First-principles data

With r2SCAN+rVV10, we obtain for ordered In$_{0.5}$Al$_{0.5}$S (C2/m) (300 K) a κ$_{ph}$ ∥ a of 1.1 W m-1 K-1, a phonon thermal conductivity along b of 4.5 W m-1 K-1 and a c-axis lattice thermal conductivity of 1.1 W m-1 K-1. With r2SCAN, we obtain for K$_{4}$UO$_{2}$(PO$_{4}$)$_{2}$ (P4$_{2}$/nmc) a specific isochoric heat capacity c$_{v}$ at T = 298 K of 0.513 kJ/(kg K). Calculations on AlVO$_{4}$ (P$\bar{1}$) (300 K) with r2SCAN yield a phonon frequency below which 50% of the heat is carried for a grain size of 100 nm of 89 cm-1 and a phonon frequency below which 90% of the heat is carried for a grain size of 100 nm of 275 cm-1. With r2SCAN+U, we obtain for Mg2NiWO6 (R3) (at 300 K) a lattice thermal conductivity along the a axis within a single 100 nm grain of 4.1 W m-1 K-1, a phonon thermal conductivity in the b direction inside one 100 nm grain of 4.1 W m-1 K-1 and a c-axis lattice thermal conductivity of a single 100 nm grain of 3.9 W m-1 K-1. With r2SCAN+rVV10, we obtain for Ho$_{2}$Se$_{3}$ (Fddd) (remark: without LO-TO splitting) an ω$_{max}$(Γ) of 210 cm-1. Calculations on SmBi$_{2}$O$_{4}$Cl (P4/mmm) with r2SCAN yield an ε(0) of 27.3. With r2SCAN and r2SCAN+rVV10, we obtain for C12H12N10O10S2Zn (P-1) an ion-clamped dielectric constant of 2.65, an ionic contribution to the dielectric constant of 1.40, a refractive index of 1.63, a birefringence δ of 0.153, a reflectance in the transparent region below the gap of 0.057 and an α$_{e}$ of 42.2 Å³ per formula unit. With r2SCAN+rVV10, we obtain for CuSbAs$_{2}$ (I$\bar{4}$2d) (300 K) a cubic force at classical thermal amplitudes (% of harmonic) of 21, a percent of heat-carrying phonon scattering due to four-phonon processes of 11 and a Wigner coherence term as a percentage of total κ$_{L}$ of 2.